PET-OMAD-S (machine-learned potential) run on baddeleyite (zirconium dioxide), (010) surface, 10.4 Å film finished: surface energy = 2.44 J/m² [experimental value: ZrO2 (monoclinic, P21/c): mean surface energy = 2.9 J/m² (surface enthalpy, hydrated surface, averaged over facets, calorimetry on nanoparticles)]
rVV10 run on ordered GeS0.5Te0.25Se0.25 in Pm, No. 6, point defect Ge_Se×, 32-atom cell finished: mean outward shift of the defect site's first shell of neighbours = 0.054 Å, largest shift of a host atom = 0.153 Å
DFT-PBEsol run on CuIn4 in Ccce, (110) surface, 8.2 Å film finished: surface energy = 0.66 J/m²
DFT-PBEsol run on (11-20) GaInAsBi surface in P3m1, No. 156, 8.7 Å film finished: ionization potential = 4.49 eV
DFT (LDA) run on ordered In0.5Ga0.5N, slab cut parallel to the (11-20) plane, about 8 Å thick (on the ordered crystal's own axes) finished: electron affinity = 5.01 eV
HSE06@PBE run on (11-20) NaLaOSe surface in R3m, No. 160, 6.0 Å film finished: ionization potential = 4.87 eV
DFT-r2SCAN run on (11-20) LiYGa4 surface in P-6m2, No. 187, 4.4 Å film finished: density of states within about 0.2 eV of the Fermi level = 0.630 states/eV per atom
HSE06@PBE run on InAlO3 in Imma, No. 74, point defect N_O (3-fold site), 8.33% N finished: calculated widest gap near the Fermi level = 2.497 eV, calculated gap between filled and empty levels = 2.497 eV, net spin moment of the cell = 1 μB, largest spin moment on one atom = 0.281 μB
r²SCAN+D3(BJ) run on AcN in P63mc, O substituting for N, 1 in 24 (remark: doubtful: it includes the strain energy of another functional's geometry) finished: substitution energy = -3.30 eV
PET-OMat-S (machine-learned potential) run on InGaAlAs3 in Cm, No. 8, point defect V_As× (next to 2 Al and 2 In), 36-atom cell, from the pure elements finished: defect formation energy = 2.52 eV
revPBE run on Mo in Im-3m, (110) surface, 17.9 Å film (remark: doubtful: it includes the strain energy of another functional's geometry) finished: surface energy = 2.78 J/m² [experimental value: Mo (Im-3m): mean surface energy = 1.96 J/m² (solid-vapor, at the melting point)]
DFT (LDA) run on Si6C5Ge in P1, No. 1, point defect V_Si× (site 4 of 6), 36-atom cell, from the pure elements (remark: doubtful: it includes the strain energy of another functional's geometry) finished: defect formation energy = 4.93 eV